Compound; Space group; Functional; Result
NiPtCu2; C2/m; DFT-r2SCAN; "number of 3d electrons per nickel atom in filled states 8.9; occupied Ni 3d band centre relative to EF -1.53 eV; number of 5d electrons per platinum atom in filled states 9.1; occupied Pt 5d band centre relative to EF -3.67 eV; number of 3d electrons per copper atom in filled states 9.8; occupied Cu 3d band centre relative to EF -2.63 eV"
BaMgZn2Al; I4mm; DFT-r2SCAN; "number of 5p electrons per barium atom in filled states 6.0; occupied Ba 5p band centre relative to EF -13.57 eV; number of 3d electrons per zinc atom in filled states 10; occupied Zn 3d band centre relative to EF -7.35 eV; number of 3p electrons per aluminum atom in filled states 3.4; occupied Al 3p band centre relative to EF -2.00 eV"
Ba3MnNb2O9; P-3m1; r2SCAN+U; "number of 5p electrons per barium atom in filled states 5.9; barium 5p band centre (filled states only, valence band top at zero) -11.80 eV; number of 3d electrons per manganese atom in filled states 5.2; manganese 3d band centre (filled states only, valence band top at zero) -2.33 eV; number of 4d electrons per niobium atom in filled states 2.6; niobium 4d band centre (filled states only, valence band top at zero) -4.65 eV"
Y5AuTe4; I4/m; r2SCAN+rVV10; "number of 4d electrons per yttrium atom in filled states 2.2; occupied Y 4d band centre relative to EF -2.80 eV; number of 5d electrons per gold atom in filled states 9.5; occupied Au 5d band centre relative to EF -5.08 eV; number of 5s electrons per tellurium atom in filled states 1.6; occupied Te 5s band centre relative to EF -12.54 eV"
IrRuZrHf; No. 216; DFT-r2SCAN; "number of 5d electrons per iridium atom in filled states 7.9; occupied Ir 5d band centre relative to EF -3.90 eV"
FeSbO₂; No. 166; r2SCAN+U; "number of 2p electrons per oxygen atom in filled states 5.1; occupied O 2p band centre relative to EF -4.61 eV"
K₃Rb₃Se₄S₂; No. 189; r2SCAN+rVV10; "number of 3p electrons per sulfur atom in filled states 4.8; sulfur 3p band centre (filled states only, valence band top at zero) -2.07 eV"
IrO2; P42/mnm; DFT-r2SCAN; "number of 5d electrons per iridium atom in filled states 6.7; occupied Ir 5d band centre relative to EF -3.81 eV; number of 2p electrons per oxygen atom in filled states 4.8; occupied O 2p band centre relative to EF -5.66 eV"
Sn₂In₃Mg₃; No. 47; DFT-r2SCAN; "number of 5p electrons per tin atom in filled states 3.1; occupied Sn 5p band centre relative to EF -3.01 eV"
Rb2MgSnS4; I-4; r2SCAN+rVV10; "number of 4p electrons per rubidium atom in filled states 6.0; rubidium 4p band centre (filled states only, valence band top at zero) -9.69 eV; number of 5s electrons per tin atom in filled states 1.1; tin 5s band centre (filled states only, valence band top at zero) -7.70 eV; number of 5p electrons per tin atom in filled states 2.0; number of 3p electrons per sulfur atom in filled states 5.1"
InZrMgSc; No. 47; DFT-r2SCAN; "number of 5p electrons per indium atom in filled states 2.9; occupied In 5p band centre relative to EF -2.23 eV"
Sn₂Pd₇Zr; No. 139; DFT-r2SCAN; "number of 4d electrons per zirconium atom in filled states 2.7; occupied Zr 4d band centre relative to EF -3.31 eV; number of 4d electrons per palladium atom in filled states 9.3; occupied Pd 4d band centre relative to EF -3.22 eV; number of 5s electrons per tin atom in filled states 1.4; occupied Sn 5s band centre relative to EF -7.83 eV"
TlPbCeBr6; P-31c; r2SCAN+U; "number of 5d electrons per cerium atom in filled states 1.6; number of 4f electrons per cerium atom in filled states 1.2; cerium 4f band centre (filled states only, valence band top at zero) -0.12 eV; number of 4p electrons per bromine atom in filled states 5.4; bromine 4p band centre (filled states only, valence band top at zero) -2.27 eV"
SnBa₂Rb₄Sb₄; No. 9; r2SCAN+rVV10; "number of 5p electrons per tin atom in filled states 2.6; number of 5s electrons per antimony atom in filled states 1.7; antimony 5s band centre (filled states only, valence band top at zero) -8.02 eV; number of 5p electrons per antimony atom in filled states 4.5; antimony 5p band centre (filled states only, valence band top at zero) -1.03 eV"
GaSrBa₃; No. 12; DFT-r2SCAN; "number of 5p electrons per barium atom in filled states 6.0; occupied Ba 5p band centre relative to EF -14.53 eV; number of 4s electrons per gallium atom in filled states 1.7; occupied Ga 4s band centre relative to EF -5.41 eV; number of 4p electrons per gallium atom in filled states 3.6; occupied Ga 4p band centre relative to EF -0.70 eV"
Sn₃AlPt₄La₂; No. 115; DFT-r2SCAN; "number of 5d electrons per lanthanum atom in filled states 2.1; occupied La 5d band centre relative to EF -2.42 eV; number of 4f electrons per lanthanum atom in filled states 0.2; occupied La 4f band centre relative to EF -1.93 eV; number of 5d electrons per platinum atom in filled states 9.1; occupied Pt 5d band centre relative to EF -3.53 eV"
C9H6DyN3O7; P-1; r2SCAN+rVV10; "number of 5d electrons per dysprosium atom in filled states 1.2; dysprosium 5d band centre (filled states only, valence band top at zero) -4.37 eV; number of 2p electrons per carbon atom in filled states 2.2; carbon 2p band centre (filled states only, valence band top at zero) -5.71 eV; number of 2p electrons per oxygen atom in filled states 4.7; oxygen 2p band centre (filled states only, valence band top at zero) -3.84 eV"
C₁₂H₁₁IO; No. 2; r2SCAN+rVV10; "number of 2p electrons per carbon atom in filled states 2.8; carbon 2p band centre (filled states only, valence band top at zero) -4.57 eV; number of 1s electrons per hydrogen atom in filled states 0.7; hydrogen 1s band centre (filled states only, valence band top at zero) -5.43 eV; number of 2p electrons per oxygen atom in filled states 4.3; oxygen 2p band centre (filled states only, valence band top at zero) -3.55 eV"
TaHf₃Sb; No. 12; DFT-r2SCAN; "number of 5p electrons per antimony atom in filled states 3.6; occupied Sb 5p band centre relative to EF -3.91 eV"
SnTl₃Li₄; No. 139; DFT-r2SCAN; "number of 5p electrons per tin atom in filled states 3.1; occupied Sn 5p band centre relative to EF -2.07 eV"
Cs₂BrClF₈; No. 71; DFT-r2SCAN; "number of 5p electrons per cesium atom in filled states 6.0; cesium 5p band centre (filled states only, valence band top at zero) -5.54 eV; number of 4p electrons per bromine atom in filled states 3.3; bromine 4p band centre (filled states only, valence band top at zero) -3.90 eV; number of 3p electrons per chlorine atom in filled states 3.5; chlorine 3p band centre (filled states only, valence band top at zero) -4.89 eV"
Y₂CP; No. 1; DFT-r2SCAN; "number of 4d electrons per yttrium atom in filled states 2.0; occupied Y 4d band centre relative to EF -3.16 eV; number of 2p electrons per carbon atom in filled states 3.2; occupied C 2p band centre relative to EF -4.19 eV; number of 3p electrons per phosphorus atom in filled states 3.9; occupied P 3p band centre relative to EF -3.16 eV"
YBi12O20; I23; DFT-r2SCAN; "number of 2p electrons per oxygen atom in filled states 5.0; occupied O 2p band centre relative to EF -2.31 eV"
InAu₈Sb₄; No. 2; DFT-r2SCAN; "number of 5d electrons per gold atom in filled states 9.7; occupied Au 5d band centre relative to EF -4.53 eV; number of 5s electrons per indium atom in filled states 1.5; occupied In 5s band centre relative to EF -5.24 eV; number of 5p electrons per indium atom in filled states 2.0; occupied In 5p band centre relative to EF -3.96 eV"